compound  case  functional  remark  base-10 logarithm of the reverse rate constant (s⁻¹) including zero-point energy at 125 °C  base-10 logarithm of the reverse rate constant (s⁻¹) including zero-point energy at 400 °C
Si3≡Si• dangling bond near the SiO2/Si(001) interface  0.7 Å into the Si from interface 2, total charge 0, reaction: Si-H → bare Si + H in a nearby bond  RPBE + transition-state theory with a kT/h prefactor  one path at one site in one model; the products have a lower arrangement; the same calculation in HSE06 missed its lab check  10.8  11.9
O vacancy near the interface of SiO2 on Si-strained Si0.5Ge0.5(001)  0.9 Å into the Si0.5Ge0.5 from interface 1, total charge 0, reaction: Si-Si + HF → Si-F + H-Si  HSE06 + transition-state theory with a kT/h prefactor  one path at one site in one model; not checked against measurements  -17.4  -4.8